crystal  space group  system  functional  work function φ [eV]
TaMo  C2/m  (100) surface, 7.9 Å film  MS0  3.86
SrYAu2Zn2  P-3m1  (11-20) surface, 4.5 Å film  hybrid DFT (HSE06)  3.53